Computed values

Compound & Symmetry & Functional & Result \\
\hline
tetragonal Fe4Pd15Cu & P4/mmm & r2SCAN & spontaneous magnetization 0.75 T; spin polarization of the density of states at the Fermi level -54 % \\
RaCoAm2S5 & I4/mcm & r2SCAN & spontaneous magnetization 0.51 T; spin polarization of the density of states at the Fermi level 100 % \\
Na2MgUTe4 & P2/m & r2SCAN+rVV10 & spontaneous magnetization 0.096 T; spin polarization of the density of states at the Fermi level 100 % \\
V6MoMn5 & Immm & r2SCAN & spontaneous magnetization 0.087 T; spin polarization of the density of states at the Fermi level -27 % \\
HfZrPtCu & Amm2 & r2SCAN & spontaneous magnetization 0.046 T; spin polarization of the density of states at the Fermi level 15 % \\
orthorhombic ZrCo5Ga7 & Imm2 & r2SCAN & spontaneous magnetization 0.43 T; spin polarization of the density of states at the Fermi level -29 % \\
tetragonal Li4CuV5O15Cl & P4 & r2SCAN+U & spontaneous magnetization 0.032 T \\
YAm4O9 & Imm2 & r2SCAN & spontaneous magnetization 1.24 T; spin polarization of the density of states at the Fermi level 100 % \\
orthorhombic Fe3Ir & Immm & r2SCAN & spontaneous magnetization 2.18 T; spin polarization of the density of states at the Fermi level -10 % \\
V2CrPtN & P4/mmm & r2SCAN & spontaneous magnetization 0.003 T; spin polarization of the density of states at the Fermi level -38 % \\
trigonal CeNiNpO6 & P-31c & r2SCAN+U & spontaneous magnetization 0.097 T \\
tetragonal Zr2TaFe & P4mm & r2SCAN & spontaneous magnetization 0.21 T; spin polarization of the density of states at the Fermi level -17 % \\